First-principles data

Crystal; Space group; System; Functional; Remark; Surface formation energy [J m⁻²]
BaSi₆N₈; Imm2; (310) surface; r2SCAN+rVV10; -; 2.4
AlNdBa₂O₅; P2₁; (201) surface; r2SCAN meta-GGA; -; 0.8
Mn6FeCo5; Immm; (011) surface; r2SCAN meta-GGA; -; 2.5
W₃Ta; Fm3̄m; (211) surface; r2SCAN meta-GGA; -; 3.7
defect chalcopyrite In₂CdTe₄; I4̄; (101) surface; r2SCAN+rVV10; -; 0.5
Ru₂Si; Pnma; (010) surface; r2SCAN+rVV10; -; 2.7
Al₂InN₃; Cmc2₁; (100) surface; r2SCAN meta-GGA; -; 2.0
Sc₂SiS; I4₁/amd; (100) surface; r2SCAN+rVV10; -; 1.0
V4MoMn; P4/mmm; (102) surface; r2SCAN meta-GGA; -; 2.7
GaAuZnS₃; P1; (110) surface; r2SCAN+rVV10; perhaps lowered by a distortion; 0.5
BaRh2Ga3; Cmcm; (120) surface; r2SCAN meta-GGA; -; 1.1
Ir₃YP; I4mm; (112) surface; r2SCAN meta-GGA; -; 1.7
ordered Sc₂Mg₀.₅Zn₂.₅; P4/mmm; (105) surface; r2SCAN meta-GGA; -; 1.3
Bi₅AuBa₈; I4̄; (301) surface; r2SCAN+rVV10; -; 0.6
Sr2Pt2Cd; Immm; (101) surface; r2SCAN+rVV10; -; 1.0
Ni₃MgO₆; P1̄; (011̄) surface; r2SCAN meta-GGA; -; 0.9
BiAu₂Ca₃; P3̄m1; (011̄1) surface; r2SCAN+rVV10; -; 0.7
Mn₂VGe₃; Cmmm; (010) surface; r2SCAN meta-GGA; -; 1.3
Cd₂GeSiAs₄; I4̄; (110) surface; r2SCAN+rVV10; -; 0.7
PbTm₃C; Pm3̄m; (110) surface; r2SCAN meta-GGA; -; 1.4
Nb₂C; Pnma; (111) surface; r2SCAN meta-GGA; -; 2.9
BaCaTe4; P4/nbm; (100) surface; r2SCAN meta-GGA; -; 0.4
Ca2V3O8; C2/m; (31-1) surface; r2SCAN meta-GGA; -; 0.6
SnO; Cmcm; (150) surface; r2SCAN+rVV10; perhaps lowered by a distortion; 0.2
DyZn; Pm-3m; (110) surface; r2SCAN meta-GGA; -; 1.1
epsilon-InAu₃; -; (021) surface; r2SCAN meta-GGA; perhaps lowered by a distortion; 0.6
Ni₃Si; Pm3̄m; (221) surface, no spin; r2SCAN+rVV10; -; 2.8
K₂Sb₄O₁₁; C2/m; (001) surface; r2SCAN meta-GGA; -; 0.8
CdBa; Pm3̄m; (221) surface; r2SCAN+rVV10; -; 0.6
Cu₃Li₂; P1̄; (001) surface; r2SCAN meta-GGA; -; 0.9
Ga₂Rb₃As₂; R3̄m; (0001) surface; r2SCAN+rVV10; -; 0.1
CuSc₃; Pnma; (210) surface; r2SCAN meta-GGA; -; 1.5